Task: estimate the r2SCAN with HSE06 band edges result for Sb deposited on CdZnTe₂ (001) (remark: this method failed a lab check: a barrier's change between two contacts on one III–V crystal; this method failed a lab check: a barrier's change between two nitrides or other such compounds on Si or Ge).
Answer: electron barrier 1.17 eV and hole barrier 0.310 eV

Q: What does r2SCAN+rVV10 with HSE06 band edges give for Fm-3m Ca(110) on P31c Si3N4(10-10) (remark: this method failed a lab check: a barrier's change between two metals on one substrate)?
A: The electron barrier is 2.94 eV and the hole barrier is 3.20 eV.